First-principles data

Compound	Symmetry	System	Method	Surface energy γ [J m-2]
Sc$_3$PtIn$_2$	P$\bar{3}$m1, No. 164	(10$\bar{1}$1) facet	r2SCAN	0.98